DFT results

## h-boron nitride (P6_3/mmc), complex formed by C incorporated on the N sublattice and a B vacancy defect, at the measured lattice, charge -1, spin 1/2, about C1 symmetry, nucleus: N with 3 B at 1.42 to 1.63 Å, part of the defect, 2.82 Å from the atom with the most spin
DD-PBE0 on HSE06 geometries results
remark: a lower, rearranged state exists
¹⁴N Fermi contact hyperfine constant: 0.14 MHz
axial part b of the ¹⁴N hyperfine interaction (A∥ = a_iso + 2b): 0.28 MHz
CQ(¹⁴N): -2.74 MHz
net spin within the atom's Voronoi cell: 0.003 electrons

## splitting of chemisorbed CH3CCH3 into adsorbed CH3CCH2 and a hydrogen adatom on Al-terminated NiAl(100)
harmonic transition-state theory on r²SCAN+rVV10//rev-vdW-DF2 results
remark: the same calculation in rev-vdW-DF2 missed its lab check on barriers
log10 of the rate constant of the forward reaction in s⁻¹ at 200 °C: 4.2
log10 of the rate constant of the forward reaction in s⁻¹ at 300 °C: 5.8
log10 of the rate constant of the forward reaction in s⁻¹ at 400 °C: 6.9
300 °C reverse rate constant per site at unit coverages, log10(k/s⁻¹): 1.0

## hydroxylated α-cristobalite SiO2(101) (single silanols, 4.9 OH/nm²), reaction Si-O-H* + SiCl4 → Si-O-SiCl3* + HCl (next cycle's ligand exchange; following O-H* + SiCl4 → O-SiCl3* + HCl and then O-SiCl3* + H2O → O-SiCl2(OH)* + HCl and then O-SiCl2(OH)* + H2O → O-SiCl(OH)2* + HCl and then O-SiCl(OH)2* + H2O → O-Si(OH)3* + HCl; the grafted Si is bonded to one O of the surface), calculated in a cell of 1.63 square nanometers
r²SCAN+rVV10 results
slab HOMO energy vs. vacuum before reaction: -7.95 eV
vacuum-referenced LUMO level of the slab prior to the reaction: -1.39 eV
change in the slab's outward dipole per supercell on going from the initial surface to the saddle point: -0.87 e Å

## amorphous In-Ga-Zn oxide (In:Ga:Zn = 1:4:1), O atom (bonded to 1 In and 2 Ga; 3.07 Å from the defect) at an O vacancy with one H 2.5 Å away (charge +1; as H on metal; the missing O was bonded to 3 Ga; the metals nearest to the vacant site are Ga at 1.8 Å, Ga at 2.2 Å, Ga at 2.3 Å, Zn at 2.8 Å and Ga at 3.1 Å)
r2SCAN results
remark: not checked against measurements; a learned potential made the glass; without the cell's charged background, about 0.2 eV higher per unit of positive charge; with the core hole its sign may differ
initial-state contribution to the O 1s binding energy shift from the average over O atoms in the defect-free film: 0.26 eV
change in the atom's initial-state O 1s binding energy on introducing the defect: -0.11 eV